Calculations on tellurium replacing oxygen in alpha-alumina (net spin 1 μB at charge +5 and 0 μB at charge +4, in a metastable form at charge +4) with DD-r²SCAN (remark: it has rearranged away from the named sites; an unsure charge correction) yield a mass-weighted displacement ΔQ between the charge states (+5/+4) of 2.40 amu^½ Å and a largest displacement of an atom between the charge states (+5/+4) of 0.16 Å.
With DD-r²SCAN, we obtain for platinum at a substitutional site in cubic diamond (carbon) (net spin 2 μB at charge 0 and 3 μB at charge -1, in a metastable form at charge 0) a mass-weighted displacement ΔQ between the charge states (0/-1) of 1.14 amu^½ Å and a largest displacement of an atom between the charge states (0/-1) of 0.10 Å.
With HSE06 hybrid DFT, we obtain for interstitial H near the interface of Hf0.5Zr0.5O2/SiO2 on Si(001) (0.7 Å into the amorphous SiO2 from interface 2, the first interface of SiO2 with Hf0.5Zr0.5O2, bonded to 1 O at charge +1, bonded to 1 Hf at charge -1) (remark: one site in one model; one charge is only metastable; the H stays a proton, with its electrons on the stack's own atoms; its depth differs with its charge; this method missed its lab check; includes rebonding) a mass-weighted displacement ΔQ between the charge states (0/-1) of 15.6 amu^½ Å.
With HSE06 hybrid DFT, we obtain for osmium replacing gallium in beta-gallium oxide (on the Ga site with 6 O neighbours at a mean 2.00 Å, net spin 3 μB at charge +2 and 2 μB at charge +1) a mass-weighted displacement ΔQ between the charge states (+2/+1) of 1.50 amu^½ Å and a largest displacement of an atom between the charge states (+2/+1) of 0.10 Å.
With HSE06 hybrid DFT, we obtain for the carbon-copper pair (C_{O}–Cu_{i}) in alpha-quartz silica [P3221] (net spin 1 μB at charge 0 and 0 μB at charge -1, in a metastable form at charge 0) a mass-weighted displacement ΔQ between the charge states (0/-1) of 9.01 amu^½ Å and a largest displacement of an atom between the charge states (0/-1) of 0.94 Å.
Calculations on vanadium replacing zirconium in monoclinic zirconia [P21/c] (net spin 2 μB at charge -1 and 3 μB at charge -2) with HISS yield a mass-weighted displacement ΔQ between the charge states (-1/-2) of 1.99 amu^½ Å and a largest displacement of an atom between the charge states (-1/-2) of 0.21 Å.
Calculations on vanadium replacing silicon paired with an interstitial hydrogen atom in 4H-silicon carbide [P63mc] (on the quasi-cubic site of Si, net spin 1 μB at charge +1 and 2 μB at charge 0) with r2SCAN meta-GGA yield a mass-weighted displacement ΔQ between the charge states (+1/0) of 1.91 amu^½ Å and a largest displacement of an atom between the charge states (+1/0) of 0.29 Å.
Calculations on arsenic replacing aluminum in aluminum nitride (AlN) (net spin 0 μB at charge 0 and 1 μB at charge -1) with HISS (remark: one charge is never the lowest (negative U)) yield a mass-weighted displacement ΔQ between the charge states (0/-1) of 3.54 amu^½ Å and a largest displacement of an atom between the charge states (0/-1) of 0.37 Å.
With r2SCAN meta-GGA, we obtain for Bi on Ge's site next to P on Ge's site in diamond-cubic Ge [Fd-3m] (net spin 0 μB at charge +2 and 1 μB at charge +1) (remark: one charge is never the lowest (negative U); the pair isn't bound at some charges) a mass-weighted displacement ΔQ between the charge states (+2/+1) of 2.74 amu^½ Å and a largest displacement of an atom between the charge states (+2/+1) of 0.22 Å.
Calculations on the hydrogen-oxygen pair (H_{i}–O_{i}) in m-hafnium oxide (net spin 1 μB at charge +2 and 0 μB at charge +1, in a metastable form at charge +1) with HSE06 hybrid DFT (remark: the pair isn't bound at some charges; one charge is only metastable) yield a mass-weighted displacement ΔQ between the charge states (+2/+1) of 6.28 amu^½ Å and a largest displacement of an atom between the charge states (+2/+1) of 0.85 Å.
With DD-r²SCAN, we obtain for Au on Ge's site in rutile GeO2 [P42/mnm] (net spin 0 μB at charge +1 and 1 μB at charge 0, in a metastable form at charge 0) a mass-weighted displacement ΔQ between the charge states (+1/0) of 1.41 amu^½ Å and a largest displacement of an atom between the charge states (+1/0) of 0.15 Å.
With HISS, we obtain for palladium replacing gallium in gallium arsenide (GaAs) (net spin 2 μB at charge -1 and 1 μB at charge -2) (remark: the spin is unsure) a mass-weighted displacement ΔQ between the charge states (-1/-2) of 2.91 amu^½ Å and a largest displacement of an atom between the charge states (-1/-2) of 0.11 Å.
With DD-r²SCAN, we obtain for platinum replacing zinc in zinc oxide (ZnO) (net spin 1 μB at charge +1 and 0 μB at charge 0) (remark: the spin is unsure) a mass-weighted displacement ΔQ between the charge states (+1/0) of 3.50 amu^½ Å and a largest displacement of an atom between the charge states (+1/0) of 0.35 Å.
Calculations on the magnesium-vacancy pair (Mg_{Ga}–V_{Ga}) in gallium nitride (GaN) (net spin 0 μB at charge 0 and 1 μB at charge -1, in a metastable form at charge -1) with DD-r²SCAN yield a mass-weighted displacement ΔQ between the charge states (0/-1) of 2.24 amu^½ Å and a largest displacement of an atom between the charge states (0/-1) of 0.17 Å.
With HISS, we obtain for copper replacing boron in cubic boron arsenide (net spin 1 μB at charge -1 and 0 μB at charge -2) a mass-weighted displacement ΔQ between the charge states (-1/-2) of 1.33 amu^½ Å and a largest displacement of an atom between the charge states (-1/-2) of 0.07 Å.
With r2SCAN meta-GGA, we obtain for lanthanum replacing calcium in calcium fluoride (CaF2) [Fm-3m] (net spin 1 μB at charge 0 and 0 μB at charge -1, in a metastable form at charge 0) a mass-weighted displacement ΔQ between the charge states (0/-1) of 2.08 amu^½ Å and a largest displacement of an atom between the charge states (0/-1) of 0.19 Å.
Calculations on cobalt replacing titanium in tetragonal strontium titanate [I4/mcm] (net spin 3 μB at charge 0 and 4 μB at charge -1, in a metastable form at charge 0) with HISS (remark: depends on the cell's size; may include a distortion of the host itself) yield a mass-weighted displacement ΔQ between the charge states (0/-1) of 3.28 amu^½ Å and a largest displacement of an atom between the charge states (0/-1) of 0.23 Å.
Calculations on the vacancy-oxygen pair (V_{Si}–O_{i}) in zinc-blende SiGe (an ordered alloy, net spin 0 μB at charge 0 and 1 μB at charge -1) with HSE06 hybrid DFT (remark: the same atoms are lower as another defect) yield a mass-weighted displacement ΔQ between the charge states (0/-1) of 2.54 amu^½ Å and a largest displacement of an atom between the charge states (0/-1) of 0.14 Å.
Calculations on the boron-silicon pair (B_{Si}–Si_{N}) in beta-silicon nitride (on the N site with 3 Si neighbours at a mean 1.73 Å, net spin 0 μB at charge +2 and 1 μB at charge +1) with HSE06 hybrid DFT yield a mass-weighted displacement ΔQ between the charge states (+2/+1) of 2.83 amu^½ Å and a largest displacement of an atom between the charge states (+2/+1) of 0.32 Å.
With HSE06 hybrid DFT, we obtain for the magnesium-vacancy pair (Mg_{Zn}–V_{Zn}) in IGZO (InGaZnO4) [P2/m] (with its cations ordered, net spin 1 μB at charge +1 and 0 μB at charge 0) (remark: one charge is never the lowest (negative U)) a mass-weighted displacement ΔQ between the charge states (+1/0) of 3.20 amu^½ Å and a largest displacement of an atom between the charge states (+1/0) of 0.27 Å.
Calculations on O interstitial near the amorphous Hf0.5Zr0.5O2/amorphous SiO2 interface (4.0 Å into the amorphous Hf0.5Zr0.5O2 from interface 1, bonded to 3 Hf + 1 O at charge +2, bonded to 1 Hf + 1 Si at charge -2) with HSE06 hybrid DFT (remark: one site in one model; the glass itself may hold the carrier; includes a wider rearrangement of the stack; the defect moves or rebonds away from this site; not converged with the cell's size; this method missed its lab check; includes rebonding) yield a mass-weighted displacement ΔQ between the charge states (+2/0) of 18.7 amu^½ Å.
Calculations on a vacancy of O next to a vacancy of Zr in HfZrO4 [Pc] (on the O site with 2 Hf + 2 Zr neighbours at a mean 2.19 Å, net spin 0 μB at charge +2 and 1 μB at charge +1, in a metastable form at charge +1) with HISS yield a mass-weighted displacement ΔQ between the charge states (+2/+1) of 6.43 amu^½ Å and a largest displacement of an atom between the charge states (+2/+1) of 1.06 Å.
With r2SCAN meta-GGA, we obtain for a vacancy on the nitrogen sublattice in h-boron nitride [P63/mmc] (net spin 1 μB at charge 0 and 0 μB at charge -1) a mass-weighted displacement ΔQ between the charge states (0/-1) of 1.84 amu^½ Å and a largest displacement of an atom between the charge states (0/-1) of 0.23 Å.
With r2SCAN meta-GGA, we obtain for mercury replacing indium in bixbyite indium oxide [Ia-3] (on the In site with 6 O neighbours at a mean 2.19 Å, net spin 1 μB at charge 0 and 0 μB at charge -1) a mass-weighted displacement ΔQ between the charge states (0/-1) of 1.88 amu^½ Å and a largest displacement of an atom between the charge states (0/-1) of 0.17 Å.